Computed values

* the reaction SiH2CH3* → CH3* + SiH2* on Si-terminated TaSi2(10-12): harmonic transition-state theory on rev-vdW-DF2 (remark: this method missed its lab check on barriers) log10 of the forward rate constant in s⁻¹ at 200 °C 1.7, log10 of the forward rate constant in s⁻¹ at 300 °C 3.7, log10 of the forward rate constant in s⁻¹ at 400 °C 5.1, 300 °C reverse rate constant per site at unit coverages, log10(k/s⁻¹) 3.8
* CH3C(C)CH3* dissociation to CH3C(C)CH2* + H* at the (0001) surface of ruthenium: harmonic transition-state theory on optB88-vdW//rev-vdW-DF2 (remark: the same calculation in rev-vdW-DF2 missed its lab check on barriers) log10 of the forward rate constant in s⁻¹ at 200 °C 5.2, log10 of the forward rate constant in s⁻¹ at 300 °C 6.5, log10 of the forward rate constant in s⁻¹ at 400 °C 7.5, 300 °C reverse rate constant per site at unit coverages, log10(k/s⁻¹) 4.9
* reaction of adsorbed AlBr with adsorbed H to form adsorbed Al and adsorbed HBr on Mo(321): harmonic transition-state theory on r²SCAN+rVV10//rev-vdW-DF2 (remark: the same calculation in rev-vdW-DF2 missed its lab check on barriers; only an estimate, as no saddle converged) 200 °C forward rate constant per site at unit coverages, log10(k/s⁻¹) -13.6, 300 °C forward rate constant per site at unit coverages, log10(k/s⁻¹) -8.8, 400 °C forward rate constant per site at unit coverages, log10(k/s⁻¹) -5.5, 300 °C reverse rate constant per site at unit coverages, log10(k/s⁻¹) 13.0
* dissociation of adsorbed Al(CH3)3 into adsorbed Al(CH3)2 and CH3 on Al-terminated θ-CuAl2(001) with 1.6 preadsorbed acetylacetonate ligands per nm², 1.83 nm² cell, acac: acetylacetonate: harmonic transition-state theory on RPBE//rev-vdW-DF2 (remark: the surface itself rearranges; may be too fast, as any rise to the separated fragments isn't counted) log10 of the forward rate constant in s⁻¹ at 200 °C 8.0, log10 of the forward rate constant in s⁻¹ at 300 °C 8.7, log10 of the forward rate constant in s⁻¹ at 400 °C 9.2
* formation of iPr-amd* and SiH* from SiHN(C(CH3)(NCH(CH3)2))(CH(CH3)2)* on the NiSi2(111) surface terminated by Si atoms, iPr-amd: N,N'-diisopropylacetamidinate: harmonic transition-state theory on r²SCAN+rVV10//rev-vdW-DF2 (remark: the same calculation in rev-vdW-DF2 missed its lab check on barriers; the saddle has no imaginary mode on a rigid slab; the saddle is mainly another motion than the bond's breaking) log10 of the forward rate constant in s⁻¹ at 200 °C 4.1, log10 of the forward rate constant in s⁻¹ at 300 °C 5.6, log10 of the forward rate constant in s⁻¹ at 400 °C 6.6, 300 °C reverse rate constant per site at unit coverages, log10(k/s⁻¹) 4.4
* Mo(NH2)Cl5(ad) → Mo(HCl)(NH)Cl4(ad) step on the Mo/N termination of β-Mo2N(001): harmonic transition-state theory on RPBE//rev-vdW-DF2 (remark: only an estimate, as no saddle converged; further bonds break past the saddle) log10 of the forward rate constant in s⁻¹ at 200 °C -4.6, log10 of the forward rate constant in s⁻¹ at 300 °C -1.4, log10 of the forward rate constant in s⁻¹ at 400 °C 0.9, log10 of the reverse rate coefficient in s⁻¹ at 300 °C 2.7
* the reaction OSiO* → SiO* + O* on Si-terminated PtSi(011) (axes b < a < c): harmonic transition-state theory on rev-vdW-DF2 (remark: this method missed its lab check on barriers) log10 of the forward rate constant in s⁻¹ at 200 °C -4.0, log10 of the forward rate constant in s⁻¹ at 300 °C -1.1, log10 of the forward rate constant in s⁻¹ at 400 °C 1.0
* reaction Ti(CH3CH(CH3)O)2* → Ti(CH3CH(CH3)O)* + CH3CH(CH3)O* on Al-terminated γ-TiAl(110): harmonic transition-state theory on rev-vdW-DF2 (remark: this method missed its lab check on barriers) log10 of the forward rate constant in s⁻¹ at 200 °C -0.3, log10 of the forward rate constant in s⁻¹ at 300 °C 2.1, log10 of the forward rate constant in s⁻¹ at 400 °C 3.7, 300 °C reverse rate constant per site at unit coverages, log10(k/s⁻¹) 8.8
* reaction Ir(acac)(CO)2* → Ir(CH3C(O)CC(CH3)O)(CO)2* + H* on Ir(111) precovered with 1.2 acac per nm², 1.61 nm² cell, acac: acetylacetonate: harmonic transition-state theory on rev-vdW-DF2 (remark: this method missed its lab check on clean surfaces' barriers; may be too fast, as any rise to the separated fragments isn't counted) log10 of the forward rate constant in s⁻¹ at 200 °C 5.2, log10 of the forward rate constant in s⁻¹ at 300 °C 6.4, log10 of the forward rate constant in s⁻¹ at 400 °C 7.3, log10 γ (reaction probability per gas-phase collision with the surface, no blocking by the layer, 300 °C) 0.0
* CH3CH* dissociation to CH2CH* + H* at the (211) surface of rhodium: harmonic transition-state theory on RPBE//rev-vdW-DF2 log10 of the forward rate constant in s⁻¹ at 200 °C 8.6, log10 of the forward rate constant in s⁻¹ at 300 °C 9.3, log10 of the forward rate constant in s⁻¹ at 400 °C 9.8, 300 °C reverse rate constant per site at unit coverages, log10(k/s⁻¹) 8.0
* CH2CC + O → CHCC + OH reaction with all species adsorbed on W(110): harmonic transition-state theory on RPBE//rev-vdW-DF2 200 °C forward rate constant per site at unit coverages, log10(k/s⁻¹) -5.5, 300 °C forward rate constant per site at unit coverages, log10(k/s⁻¹) -2.3, 400 °C forward rate constant per site at unit coverages, log10(k/s⁻¹) 0.0, 300 °C reverse rate constant per site at unit coverages, log10(k/s⁻¹) 7.5
* dissociation of cyclo[CH(SiH)CHCHCHCH]* into cyclo[CH(Si)CHCHCHCH]* and H* on the Si-terminated IrSi(011) surface (axes b < a < c): harmonic transition-state theory on RPBE//rev-vdW-DF2 log10 of the forward rate constant in s⁻¹ at 200 °C 12.7, log10 of the forward rate constant in s⁻¹ at 300 °C 12.8, log10 of the forward rate constant in s⁻¹ at 400 °C 12.9, 300 °C reverse rate constant per site at unit coverages, log10(k/s⁻¹) 12.1
* the reaction NH2N* → NH2* + N* on Ni(111): harmonic transition-state theory on optB88-vdW//rev-vdW-DF2 (remark: the same calculation in rev-vdW-DF2 missed its lab check on barriers) log10 of the forward rate constant in s⁻¹ at 200 °C 4.0, log10 of the forward rate constant in s⁻¹ at 300 °C 5.5, log10 of the forward rate constant in s⁻¹ at 400 °C 6.5, 300 °C reverse rate constant per site at unit coverages, log10(k/s⁻¹) -1.4
* reaction RhCp(CO)* → Rh(Cp)* + CO* on Si-terminated MnP-type RhSi(011) (axes b < a < c): harmonic transition-state theory on r²SCAN+rVV10//rev-vdW-DF2 (remark: the same calculation in rev-vdW-DF2 missed its lab check on barriers) log10 of the forward rate constant in s⁻¹ at 200 °C 12.2, log10 of the forward rate constant in s⁻¹ at 300 °C 12.3, log10 of the forward rate constant in s⁻¹ at 400 °C 12.4, 300 °C reverse rate constant per site at unit coverages, log10(k/s⁻¹) 11.6
* the reaction CHNH2* → CHNH* + H* on Ni-terminated δ-Ni2Si(100) (axes b < a < c): harmonic transition-state theory on r²SCAN+rVV10//rev-vdW-DF2 (remark: the same calculation in rev-vdW-DF2 missed its lab check on barriers) log10 of the forward rate constant in s⁻¹ at 200 °C 5.5, log10 of the forward rate constant in s⁻¹ at 300 °C 6.9, log10 of the forward rate constant in s⁻¹ at 400 °C 7.9, 300 °C reverse rate constant per site at unit coverages, log10(k/s⁻¹) 4.2
* reaction AlH(Cp)* → AlH* + (Cp)* on Al-terminated Al3Ta(110): harmonic transition-state theory on RPBE//rev-vdW-DF2 (remark: the saddle has no imaginary mode on a rigid slab) log10 of the forward rate constant in s⁻¹ at 200 °C 5.5, log10 of the forward rate constant in s⁻¹ at 300 °C 6.8, log10 of the forward rate constant in s⁻¹ at 400 °C 7.7, 300 °C reverse rate constant per site at unit coverages, log10(k/s⁻¹) 10.9
* MoCl2* + H* -> MoCl* + HCl* step on the Si-terminated tetragonal MoSi2(112) slab: harmonic transition-state theory on r²SCAN+rVV10//rev-vdW-DF2 (remark: the same calculation in rev-vdW-DF2 missed its lab check on barriers) 200 °C forward rate constant per site at unit coverages, log10(k/s⁻¹) -6.8, 300 °C forward rate constant per site at unit coverages, log10(k/s⁻¹) -3.1, 400 °C forward rate constant per site at unit coverages, log10(k/s⁻¹) -0.6, 300 °C reverse rate constant per site at unit coverages, log10(k/s⁻¹) 10.7
* loss of one I atom from adsorbed SiI2OCH(CH3)2 to the surface, forming SiIOCH(CH3)2* and I*, on Si-terminated TiSi2 (C54) (111): harmonic transition-state theory on rev-vdW-DF2 (remark: this method missed its lab check on barriers) log10 of the forward rate constant in s⁻¹ at 200 °C 11.2, log10 of the forward rate constant in s⁻¹ at 300 °C 11.5, log10 of the forward rate constant in s⁻¹ at 400 °C 11.7, 300 °C reverse rate constant per site at unit coverages, log10(k/s⁻¹) 10.5
* carbon-depositing step CNH2* → NH2* + C* on mixed aluminum/scandium-terminated Al3Sc(111): harmonic transition-state theory on RPBE//rev-vdW-DF2 log10 of the forward rate constant in s⁻¹ at 200 °C 0.4, log10 of the forward rate constant in s⁻¹ at 300 °C 2.7, log10 of the forward rate constant in s⁻¹ at 400 °C 4.4
* the reaction C2H2* → CHC* + H* on Co(0001): harmonic transition-state theory on r²SCAN+rVV10//rev-vdW-DF2 (remark: the same calculation in rev-vdW-DF2 missed its lab check on barriers) log10 of the forward rate constant in s⁻¹ at 200 °C 2.3, log10 of the forward rate constant in s⁻¹ at 300 °C 4.3, log10 of the forward rate constant in s⁻¹ at 400 °C 5.7, 300 °C reverse rate constant per site at unit coverages, log10(k/s⁻¹) 6.2, log10 of the probability of reaction per surface impingement from the gas at 300 °C 0.0
* surface step cyclo[CH(SiH2)CHCHCHCH]* → (Cp)* + SiH2* on the Ru/Si-terminated CsCl-type RuSi(110) surface: harmonic transition-state theory on RPBE//rev-vdW-DF2 log10 of the forward rate constant in s⁻¹ at 200 °C 6.8, log10 of the forward rate constant in s⁻¹ at 300 °C 8.1, log10 of the forward rate constant in s⁻¹ at 400 °C 9.1, 300 °C reverse rate constant per site at unit coverages, log10(k/s⁻¹) 11.6
* AlI* → Al* + I* step on the (110) surface of IrAl with mixed Al/Ir termination: harmonic transition-state theory on optB88-vdW//rev-vdW-DF2 (remark: the same calculation in rev-vdW-DF2 missed its lab check on barriers) log10 of the forward rate constant in s⁻¹ at 200 °C 5.9, log10 of the forward rate constant in s⁻¹ at 300 °C 7.0, log10 of the forward rate constant in s⁻¹ at 400 °C 7.8, 300 °C reverse rate constant per site at unit coverages, log10(k/s⁻¹) 9.8, log10 of the probability of reaction per surface impingement from the gas at 300 °C 0.0
* Al(C2H5)3Cl + RuCl(CO)3 → Al(C2H5)2Cl + Ru(C2H5)Cl(CO)3 reaction with all species adsorbed on Al-terminated RuAl(100): harmonic transition-state theory on r²SCAN+rVV10//rev-vdW-DF2 (remark: the same calculation in rev-vdW-DF2 missed its lab check on barriers; a pose with a barely broken bond is lower; the barrier may be too low, as DFT didn't follow the whole path; the barrier may be far too high, as the path may not begin at the reactant's lowest pose; an earlier saddle may be higher) 200 °C forward rate constant per site at unit coverages, log10(k/s⁻¹) -13.0, 300 °C forward rate constant per site at unit coverages, log10(k/s⁻¹) -8.3, 400 °C forward rate constant per site at unit coverages, log10(k/s⁻¹) -5.0
* dissociation of adsorbed Al(CH3)F2 into adsorbed AlF2 and CH3 on the Al-terminated Al3Ti(110) surface: harmonic transition-state theory on RPBE//rev-vdW-DF2 log10 of the forward rate constant in s⁻¹ at 200 °C 7.2, log10 of the forward rate constant in s⁻¹ at 300 °C 8.1, log10 of the forward rate constant in s⁻¹ at 400 °C 8.8, 300 °C reverse rate constant per site at unit coverages, log10(k/s⁻¹) 11.5, log10 of the probability of reaction per surface impingement from the gas at 300 °C 0.0
* the reaction Ti(N(CH3)2)N* + H* → TiN* + HN(CH3)2* on N/Ti-terminated TiN(100): harmonic transition-state theory on rev-vdW-DF2 (remark: this method missed its lab check on barriers; the saddle is only one stage's, and another may be higher; DFT didn't follow the whole path) 200 °C forward rate constant per site at unit coverages, log10(k/s⁻¹) 0.1, 300 °C forward rate constant per site at unit coverages, log10(k/s⁻¹) 2.4, 400 °C forward rate constant per site at unit coverages, log10(k/s⁻¹) 4.0, 300 °C reverse rate constant per site at unit coverages, log10(k/s⁻¹) 9.0
* C2* → 2 C* on the Cu(111) surface: harmonic transition-state theory on r²SCAN+rVV10//rev-vdW-DF2 (remark: the same calculation in rev-vdW-DF2 missed its lab check on barriers; only an estimate, as no saddle converged) log10 of the forward rate constant in s⁻¹ at 200 °C -20.9, log10 of the forward rate constant in s⁻¹ at 300 °C -15.0, log10 of the forward rate constant in s⁻¹ at 400 °C -10.8
* reaction NiCp2* → Ni(cyclo[CCHCHCHCH])(Cp)* + H* on Ni/Si-terminated NiSi(111): harmonic transition-state theory on rev-vdW-DF2 (remark: this method missed its lab check on barriers) log10 of the forward rate constant in s⁻¹ at 200 °C 4.0, log10 of the forward rate constant in s⁻¹ at 300 °C 5.6, log10 of the forward rate constant in s⁻¹ at 400 °C 6.7, 300 °C reverse rate constant per site at unit coverages, log10(k/s⁻¹) -11.3, log10 of the probability of reaction per surface impingement from the gas at 300 °C 0.0